Calculated properties

amorphous In-Ga oxide (In:Ga = 1:2), O atom (neighbours Ga at 2.11 Å (which has 5 O), In at 2.18 Å (6 O), In at 2.18 Å (6 O), In at 2.31 Å (5 O)), defect-free, quenched sample 2, 1 eV broadening, energy scale calibrated to ZnO's measured peak by LAK with a full core hole on r2SCAN geometries (remark: not checked against measurements; a learned potential made the glass) => X-ray absorption cross-section σ at O K-edge peak 1 of 3 0.87 Mb, absolute height of the 2nd of 3 peaks in the oxygen K-edge absorption spectrum 0.83 Mb, O K-edge XAS peak height (absolute cross section, 3rd of 3 peaks) 0.30 Mb